Au (space group Fm$\bar{3}$m), B at a vacancy trap site, B next to 5 Au by r2SCAN -> shortest B-Au distance 2.12 Å, distance of B from the nearest ideal Au site (an occupied one) 1.92 Å, distance of B from the nearest vacated Au site 2.2 Å